- monoclinic HfO2, Si_{Hf}–Nb_{Hf}, charge 0, spin 1/2, about C1 symmetry, nucleus: O with 2 Hf at 2.04 to 2.10 Å and 1 Nb at 2.07 Å, 2.07 Å from the atom with the most spin: r²SCAN on HSE06 geometries (remark: in a test radical the isotropic part was over 25% off the all-electron value) ¹⁷O Fermi contact term -0.35 MHz, ¹⁷O dipolar hyperfine coupling T (A∥ = a_iso + 2T) -3.01 MHz
- HfZrO4 (Pc), Al on Zr's site next to Y on Zr's site, polar orthorhombic phase, Hf and Zr in alternate (001) planes, charge -1, spin 1/2, about C1 symmetry, nucleus: O with 1 Al at 1.91 Å, 1 Hf at 2.30 Å and 1 Y at 2.58 Å, with the most spin: r²SCAN on HSE06 geometries (remark: this charge is never the stable one; in a test radical the isotropic part was over 25% off the all-electron value) ¹⁷O Fermi contact term -90.0 MHz, ¹⁷O dipolar hyperfine coupling T (A∥ = a_iso + 2T) -105 MHz
- theta-Al2O3, Mg_{Al}–Mg_{Al}, charge 0, spin 1, on the Al site with 6 O at a mean 1.93 Å and the Al site with 6 O at a mean 1.93 Å, about Ci symmetry, nucleus: O with 3 Al at 1.77 to 1.88 Å, 2.61 Å from the atom with the most spin, mean of 2 alike: r²SCAN on HSE06 geometries (remark: in a test radical the isotropic part was over 25% off the all-electron value) ¹⁷O Fermi contact term -6.39 MHz, ¹⁷O dipolar hyperfine coupling T (A∥ = a_iso + 2T) -5.78 MHz
- beta-Ga2O3 (C2/m), Be on Ga's site next to Ca on Ga's site, charge -1, spin 1/2, on the Ga site with 4 O at a mean 1.84 Å and the Ga site with 6 O at a mean 2.00 Å, about C1 symmetry, nucleus: O with 1 Be at 1.63 Å and 2 Ga at 1.84 to 1.93 Å, 2.41 Å from the atom with the most spin: DD-PBE0 on HSE06 geometries ¹⁷O Fermi contact term -19.9 MHz, ¹⁷O dipolar hyperfine coupling T (A∥ = a_iso + 2T) -17.1 MHz, ¹⁷O NQCC 4.82 MHz, Voronoi spin population of the atom 0.097 electrons
- m-ZrO2, Ni_{Zr}, charge +2, spin 1, about C1 symmetry, nucleus: O with 1 Ni at 2.00 Å and 3 Zr at 2.19 to 2.66 Å, 2.93 Å from the atom with the most spin: DD-PBE0 on HSE06 geometries (remark: a lower, rearranged state exists) ¹⁷O Fermi contact term -6.88 MHz, ¹⁷O dipolar hyperfine coupling T (A∥ = a_iso + 2T) -6.61 MHz, ¹⁷O NQCC -5.48 MHz, Voronoi spin population of the atom 0.088 electrons
- hafnon (HfSiO4), Si_{Hf}–Si_{Hf}, charge +2, spin 1, about C1 symmetry, nucleus: O with 1 Si at 1.63 Å and 2 Hf at 2.12 to 2.33 Å, 4.45 Å from the atom with the most spin: r²SCAN on HSE06 geometries (remark: in a test radical the isotropic part was over 25% off the all-electron value) ¹⁷O Fermi contact term -6.91 MHz, ¹⁷O dipolar hyperfine coupling T (A∥ = a_iso + 2T) -6.09 MHz
- cubic In2O3, Al_{In}–Al_{In}, charge +1, spin 1/2, on the In site with 6 O at a mean 2.18 Å and the In site with 6 O at a mean 2.19 Å, about C1 symmetry, nucleus: O with 1 Al at 1.88 Å and 2 In at 2.32 to 2.34 Å, with the most spin: DD-PBE0 on HSE06 geometries ¹⁷O Fermi contact term -38.9 MHz, ¹⁷O dipolar hyperfine coupling T (A∥ = a_iso + 2T) -110 MHz, ¹⁷O NQCC -12.1 MHz, Voronoi spin population of the atom 0.713 electrons
- rock-salt MgO, Zn_{Mg}, charge +1, spin 1/2, about D2h symmetry, nucleus: O with 6 Mg at 2.08 to 2.12 Å, 3.0 Å from the atom with the most spin, mean of 4 alike: DD-PBE0 on HSE06 geometries ¹⁷O Fermi contact term -0.64 MHz, ¹⁷O dipolar hyperfine coupling T (A∥ = a_iso + 2T) -1.55 MHz, ¹⁷O NQCC -0.33 MHz, Voronoi spin population of the atom 0.008 electrons
- C-type Y2O3, N_{O}–F_{O}, charge +1, spin 1/2, about C1 symmetry, nucleus: O with 4 Y at 2.25 to 2.36 Å, 2.99 Å from the atom with the most spin: DFT-HSE06 ¹⁷O Fermi contact term -2.74 MHz, ¹⁷O dipolar hyperfine coupling T (A∥ = a_iso + 2T) -2.50 MHz, ¹⁷O NQCC -0.63 MHz, electric field gradient asymmetry parameter 0.25, Voronoi spin population of the atom 0.013 electrons, net p-electron spin within the atom's projector augmented-wave sphere 0.011 electrons
- A-type La2O3, Ge_{La}–Ge_{La}, charge -1, spin 1/2, about C1 symmetry, nucleus: O with 1 Ge at 1.82 Å and 3 La at 2.51 to 2.74 Å, 1.82 Å from the atom with the most spin: PBEsol on HSE06 geometries (remark: this charge is never the stable one) ¹⁷O Fermi contact term -48.3 MHz, ¹⁷O dipolar hyperfine coupling T (A∥ = a_iso + 2T) -16.9 MHz, ¹⁷O NQCC -4.97 MHz, Voronoi spin population of the atom 0.109 electrons
- alpha-quartz GeO2, S_{O}, charge +1, spin 1/2, about C1 symmetry, nucleus: O with 2 Ge at 1.74 to 1.75 Å, 2.98 Å from the atom with the most spin: DD-PBE0 on HSE06 geometries (remark: a lower, rearranged state exists) ¹⁷O Fermi contact term -9.96 MHz, ¹⁷O dipolar hyperfine coupling T (A∥ = a_iso + 2T) -3.98 MHz, ¹⁷O NQCC -7.48 MHz, Voronoi spin population of the atom 0.024 electrons
- anatase TiO2 (I41/amd), Y_{Ti}–N_{O}, charge +1, spin 1/2, about Cs symmetry, nucleus: O with 3 Ti at 1.91 to 1.99 Å, 2.7 Å from the atom with the most spin, mean of 2 alike: DD-PBE0 on HSE06 geometries ¹⁷O Fermi contact term -4.62 MHz, ¹⁷O dipolar hyperfine coupling T (A∥ = a_iso + 2T) -2.87 MHz, Voronoi spin population of the atom 0.017 electrons
- cubic GaAs, H_{i}–O_{As}, charge +1, spin 1/2, about Cs symmetry, nucleus: O with 1 H at 0.99 Å and 2 Ga at 2.02 to 2.03 Å, part of the defect, 3.24 Å from the atom with the most spin: DD-PBE0 on HSE06 geometries (remark: this charge is never the stable one) ¹⁷O Fermi contact term -93.4 MHz, ¹⁷O dipolar hyperfine coupling T (A∥ = a_iso + 2T) -8.67 MHz, ¹⁷O NQCC 6.88 MHz, Voronoi spin population of the atom 0.056 electrons